formula	system	method	remark	peak recoil kinetic energy of any single N atom in the slab [eV]	peak recoil kinetic energy of any single F atom in the slab [eV]	peak recoil kinetic energy of any single H atom in the slab [eV]
rearranged form of amorphous Si3N4 with F and NH	one impact of a neutral 50 eV Ar atom, incident at 75° from the normal, on a line that passes 1.95 Å from F 0.4 Å below the top and 1.99 Å from H 0.7 Å above the top, slab at 0 K	r²SCAN molecular dynamics	one trajectory, not a mean; a learned potential made the glass	0.67	3.93	0.07